Calculations on the (0001) face of Se3Sn2 (R-3c) (13.0 Å thick layer) with vdW-DF-cx yield a computed band gap Eg of 0.25 eV. Calculations on a (001) film of ScNbGe (about 7 Å thick (on the ordered crystal's own axes), with Sb for the outermost Sc) with DFT (LDA) yield a computed band gap Eg of 0.00 eV. Calculations on the (11-20) surface of Sc4SnC2Se (P-6m2) (3.4 Å film) with DFT-r2SCAN yield a computed band gap Eg of 0.00 eV. Calculations on Cu3S3SeV (R3m) with DFT-HSE06 yield a computed band gap Eg of 2.02 eV. With BLYP+D3, we obtain for the (11-20) face of RbSTl (P3m1) (10.7 Å thick layer) a computed band gap Eg of 1.63 eV. Calculations on the (100) face of Li2MgO4Ti (I-4m2) (10.1 Å thick layer) with SOGGA yield a computed band gap Eg of 1.95 eV. Calculations on the (010) face of AgAl3Ti2 (Cmmm) (18.6 Å thick layer) with DFT-HSE06 yield a computed band gap Eg of 0.00 eV. With DFT-r2SCAN, we obtain for the (10-10) face of Bi2GaHf3Zr3 (P-62m) (19.7 Å thick layer) a computed band gap Eg of 0.00 eV.